DFT results

[ωB97X-V] reactant complex of the gas-phase ligand exchange Ni(acac)2 + SiH2I2 → Ni(acac)I + SiH2IOC(CH3)(CHC(CH3)(O)), triplet; acac: acetylacetonate: length of the Ni–O bond that is cleaved in the reaction = 1.95 Å, Mayer bond order (MBO) of the Ni–O bond cleaved during the reaction = 0.96, length of the Si–I bond that is cleaved in the reaction = 2.44 Å, Mayer bond order (MBO) of the Si–I bond cleaved during the reaction = 1.09, Ni-I bond distance (bond that forms during the reaction) = 3.10 Å, Mayer bond index of the Ni-I bond that the reaction creates = 0.19